Simulation summary

At the r2SCAN+rVV10 level, K₂N₄TaV (space group C222₁, No. 20) (ISPIN = 1) shows a computed min. direct gap of 1.55 eV. At the r2SCAN level, CuF₆MnNa₂ (space group P2₁/c, No. 14) (remark: the magnetic order is undecided) shows a maximum atomic magnetic moment μ_max of 3.99 μ_B, a spontaneous magnetization of 0.39 T and a lowest energy among non-FM spin configurations, referenced to FM of -132 meV per magnetic atom. At the r2SCAN+rVV10 level, Bi2B2O3Te3 (space group R32) shows an E_form of -1.4 eV/atom. According to r2SCAN+rVV10, Cl₂Mn₂PtS₃ (space group P3̄m1, No. 164) has a maximum atomic magnetic moment μ_max of 4.32 μ_B, a spontaneous magnetization of 0.00 T and a lowest energy among non-FM spin configurations, referenced to FM of -71 meV per magnetic atom.